DFT results

aqueous [Ce(C2H6O7P2)(H2O)6]⁺ (capped square antiprismatic, doublet, ligand bound by 1 alcohol OH and 2 phosphoryl O, protonated at coordinated alcohol O and phosphoryl O ×2; ligand, in any protonation state: 1-hydroxyethane-1,1-diphosphonate) was studied in B3LYP-D4/C-PCM with no outer waters, where its highest harmonic frequency equals 3840 1/cm.

aqueous [Hf(C3H4O3)(OH)4]²⁻ (distorted octahedral, singlet, ligand bound by 1 alcohol O and 1 carboxyl O; ligand, in any protonation state: L-lactate) was studied in B3LYP-D4/C-PCM with no outer waters, where its highest harmonic frequency equals 3842 1/cm.

Within B3LYP-D4/C-PCM with no outer waters, the aqueous [RuO2(C2O4)(H2O)] complex (trigonal bipyramidal, triplet, ligand bound by 2 carboxyl O; ligand, in any protonation state: oxalate) is found to have a highest harmonic frequency of 3760 1/cm.

aqueous [Ta(C6H6NO6)(OH)2(H2O)] (pentagonal bipyramidal, singlet, ligand bound by 1 amine N and 3 carboxyl O; ligand, in any protonation state: nitrilotriacetate) was studied in B3LYP-D4/C-PCM with no outer waters, where its highest harmonic frequency equals 3819 1/cm.